First-principles data

| formula | case | theory | remark | result |
|---|---|---|---|---|
| pristine Al(111) after an uptake of 7.3 O atoms nm⁻² | recoil ejection of AlO from the surface, kick along the outward normal to the entire AlO group with the ligands it shares with neighbours, 8 Al–Al, 1 Al–O and 2 O–Al surface bonds, Al 0.70 Å beneath the top atom, cell area 0.83 nm², 0 K | PBEsol on r2SCAN geometries | the same calculation in r2SCAN missed its lab check on differences between elements' cohesive energies | frozen-geometry removal energy E_rem of neutral AlO 7.90 eV |
| OH-bearing amorphous InGaZnO4 in reconstructed form, with HCl added at 3.4 per nm² | recoil ejection of ZnCl from the surface, ZnCl with 2 Zn-O bonds to the surface given a translational kick straight out along the normal, its Zn starting 1.08 Å under the highest atom, in a 1.16 nm² cell at 0 K | RPBE on r2SCAN geometries | not checked against measurements; a learned potential made the glass | frozen-geometry removal energy E_rem of neutral ZnCl 4.82 eV |
| reconstructed bare monoclinic HfO2(001) with O then replaced by S at 0.9 per nm² | recoil ejection of HfS from the surface, kick along the outward normal to the entire HfS group with the ligands it shares with neighbours, 5 Hf–O and 2 S–Hf surface bonds, Hf 0.88 Å beneath the top atom, cell area 1.06 nm², 0 K | PBEsol on r2SCAN geometries | not checked against measurements | frozen-geometry removal energy E_rem of neutral HfS 23.02 eV |
| initially bare α-Al2O3(0001), then modified (O replaced by 2 F: 0.7 per nm²) | recoil ejection of AlF from the surface, kick along the outward normal to the group AlF as a whole, which has 2 Al-O and 1 Al-F bonds to the surface and whose Al lies 1.63 Å below the highest atom, 1.37 nm² cell at 0 K | HSE06 on r2SCAN geometries | not checked against measurements | frozen-geometry removal energy E_rem of neutral AlF 10.45 eV |
| pristine Si(100) in the p(2×2) buckled-dimer reconstruction after an uptake of 0.8 HBr nm⁻² | recoil ejection of SiBr from the surface, SiBr recoiling as a unit along the outward normal, bound to the surface by 3 Si–Si bonds, its Si initially 2.09 Å below the uppermost atom, 1.18 nm² supercell at 0 K | PBEsol on r2SCAN geometries | the same calculation in r2SCAN missed its lab check on differences between elements' cohesive energies | frozen-geometry removal energy E_rem of neutral SiBr 6.30 eV |
| initially bare Cu(110), then modified (added N: 5.6 per nm²) | recoil ejection of N from the surface, kick along the outward normal to the N atom, which has 4 N-Cu bonds to the surface and is outermost, 0.72 nm² cell at 0 K | PBEsol on r2SCAN geometries | the same calculation in r2SCAN missed its lab check on differences between elements' cohesive energies | unrelaxed removal energy of neutral N (all atoms fixed) 6.03 eV |
| initially bare Mo(100), then modified (added F: 5.1 per nm²) | recoil ejection of Mo from the surface, kick along the outward normal to the Mo atom, which has 9 Mo-Mo and 1 Mo-F bonds to the surface and lies 1.48 Å below the highest atom, 0.79 nm² cell at 0 K | PBEsol on r2SCAN geometries | the same calculation in r2SCAN missed its lab check on differences between elements' cohesive energies | unrelaxed removal energy of neutral Mo (all atoms fixed) 8.42 eV |